DFT results

At the DFT-PBEsol level, Ni-site Cu (CuNi) in CoNi₂Al₄ (R3̄m) (1/8 substitution) shows a density of states within about 0.4 eV of the Fermi energy of 0.306 states/eV per atom. According to hybrid DFT (HSE06), neutral antisite Ga on the Sc sublattice (GaSc) in ScNi₄Ga (Cmmm) (36-atom supercell) has a density of states within about 0.4 eV of the Fermi energy of 0.413 states/eV per atom. At the DFT (r2SCAN) level, Ga4Al2N3As2P (R3) shows a density of states within about 0.4 eV of the Fermi energy of 0.084 states/eV per atom and an energy of mixing ΔE_mix (reference states: Ga₄Al₂N₃P₃ and Ga₄Al₂N₃As₃, both in space group R3) of 1.692 meV per atom. According to DFT-PBEsol, a neutral Te-on-Ti antisite in ZrTiAs2Te2 (Imm2) (30-atom cell) has a density of states within about 0.4 eV of the Fermi energy of 0.302 states/eV per atom.